Computed values

formula; symmetry; method; result
InSb2O4Br; P4/mmm, tetragonal; DFT (PBEsol); "direction-averaged hole mass mh (harmonic mean) 0.698 m_e; Voigt–Reuss–Hill shear modulus 41.32 GPa; Hill-averaged Young's modulus 106.2 GPa; elastic stiffness constant C11 179.5 GPa; elastic stiffness constant C12 118.7 GPa"
AgCuAl6; Fm-3m, cubic; DFT-LDA; bulk modulus B 101 GPa